Computed values

r2SCAN predicts that CoNSiY (space group P4/nmm) has a states at the Fermi level of 0.45 per eV per atom. r2SCAN gives CoMg$_2$Zr (space group P4mm) a states at the Fermi level of 0.46 per eV per atom. r2SCAN predicts that Ag$_3$Zn$_7$ (space group C2/m) has a states at the Fermi level of 0.22 per eV per atom. r²SCAN+rVV10 gives AsSr$_2$Zn (space group Amm2) a states at the Fermi level of 0.31 per eV per atom. r²SCAN+U gives hexavanadium tridecaoxide (V$_6$O$_{13}$) (space group C2/m) a states at the Fermi level of 0.099 per eV per atom. r2SCAN gives La2MnCuN (space group P4/mmm) a states at the Fermi level of 0.75 per eV per atom. r2SCAN gives Ca4Ag2Ga (space group R-3m) a states at the Fermi level of 0.58 per eV per atom. r2SCAN predicts that GaIn$_2$Mg$_7$ (space group P3m1) has a states at the Fermi level of 0.32 per eV per atom. r2SCAN predicts that Ca3MgGa3 (space group Cmcm) has a states at the Fermi level of 0.59 per eV per atom. r2SCAN predicts that As$_3$Ni$_2$ (space group R-3c) has a states at the Fermi level of 0.46 per eV per atom. r2SCAN predicts that FeGa$_{12}$U$_4$ (space group Im-3m) has a states at the Fermi level of 0.41 per eV per atom. r2SCAN predicts that Ga$_2$Ir$_3$W (space group P4/mmm) has a states at the Fermi level of 0.34 per eV per atom. r2SCAN predicts that RhRuY$_4$ (space group I4$_1$/amd) has a states at the Fermi level of 0.59 per eV per atom. r²SCAN+rVV10 predicts that La$_6$P$_5$ (space group C2/m) has a states at the Fermi level of 0.41 per eV per atom. r2SCAN gives AuIn$_3$Sr$_3$ (space group C2/m) a states at the Fermi level of 0.62 per eV per atom. r2SCAN gives Al$_4$LaNiPt$_2$ (space group R-3m) a states at the Fermi level of 0.56 per eV per atom.